Formula & Symmetry & System & Functional & Remark & Result \\
\hline
MgZn$_3$Se$_4$ & P$\bar{4}$3m & Mo atom occupying a Zn lattice site (Mo$_{\mathrm{Zn}}$), ordered phase of the alloy & r2SCAN with HSE06 band edges & a further charge may be stable & most positive stable charge state 2 e; lowest charge state that is stable -1 e \\
t-phase Hf$_{0.5}$Zr$_{0.5}$O$_2$ (space group P42/nmc) with 6.25 cation% Al and 6.25 cation% Ta & - & in-plane lattice fixed to the polar phase's (001) plane at 0% biaxial strain, most stable orientation of this phase, one Hf$_{14}$Zr$_{14}$Al$_2$Ta$_2$O$_{64}$ special quasirandom structure & DFT-LDA & not checked against measurements; the tetragonal cell is distorted, and is tetragonal only on average & tr(ε$_∞$)/3 5.27 \\
ZrB$_2$ & P6/mmm & C interstitial migration, on the way C takes a site of B and pushes that atom out, at the highest saddle for diffusion within the (001) plane, C next to 2 B, host B displaced off the lattice sites & r²SCAN & rough, from a coarse k-mesh & relaxation volume ΔV$_{rel}$ 11.3 Å³ \\
Re & P63/mmc & interstitial C, most stable site, C next to 6 Re, C taken from CH4 with release of H2 & r²SCAN & this method missed its lab check on heats of solution & solution energy without ZPE correction 1.49 eV; zero-point-corrected energy of solution ΔE$_{sol}$ 0.95 eV \\
amorphous indium-zinc oxide (5:1 In:Zn) & - & O atom (bonded to 2 In and 1 Zn; 1.56 Å from the defect) at interstitial H (charge -1; as a hydroxyl; nearest metals Zn at 2.5 Å, Zn at 2.6 Å, In at 2.7 Å, In at 2.7 Å and In at 2.8 Å) & LAK on r2SCAN geometries & such values missed their lab check; a learned potential made the glass; it may ionize in a larger cell; metals trap two of the electrons, and in HSE06 such forms are almost never as stable as charge +1 & ¹⁷O quadrupolar coupling constant C_Q 3.92 MHz \\
Si(100)-(2×1) surface with one OH and one H per dimer (all OH on one side of the dimer row) after substitution of F for OH at 3.4 sites/nm² & - & recoil ejection of SiF from the surface, center-of-mass impulse on SiF along the outward normal, with its Si atom 1.51 Å below the highest atom and 3 Si-Si bonds to the substrate, cell area 1.18 nm², T = 0 K & r2SCAN molecular dynamics & this method missed its lab check on differences between elements' cohesive energies; a weaker kick sends it skimming sideways, and might free it in the end; the threshold for a recoil of one of its atoms alone could be quite different & min. recoil energy required for ejection 8.44 eV; recoil-threshold to frozen-atom-removal energy ratio 1.32 \\
C diffusion along the coincidence interface of Mo(110) with two sheets of graphene & - & lattice-matched at 16:22 surface cells with a 6.2° twist, mismatch strain of -0.1% and -2.6% taken up by graphene & RPBE+D4 & the same calculation in r2SCAN missed its lab check; an idealized interface; its electronic state is unsure; its dispersion energy is unsure & ΔE$_{sub}$ of C relative to the most stable C state there 1.15 eV \\
α-cristobalite SiO2(101) with 4.9 single silanols per nm² & - & band of the bend of OH bonded to Si (mixed with the Si-O stretch of OH bonded to Si; motion of the slab's own bonds; one mode per cell) at the reacting site before the step O-H* + HfCp(NMe2)3 → O-Hf(NMe2)3* + CpH, 1.6 nm² cell & rev-vdW-DF2 & not checked against measurements & infrared intensity per cell for polarization perpendicular to the surface 11 km/mol \\